| Formula | Symmetry | Case | Functional | Remark | Result |
|---|---|---|---|---|---|
| PdCu2Sn2 | P-6m2 | - | DFT-HSE06 | - | calculated band-gap energy 0.00 eV |
| GaPOS3 | P1 | uniaxially strained by -1.2% along [001] | DFT-r2SCAN | without LO-TO splitting | highest Γ-point phonon frequency 976 1/cm |